First-principles data

crystal, functional, "shortest interfacial C–Co bond, adsorbate C to surface Co [Å]", maximum C–C bond distance in the adsorbate [Å]
cyclo-C(CHC)CHCHCHCH adsorbed on Co(0001), rev-vdW-DF2, 1.86, 1.47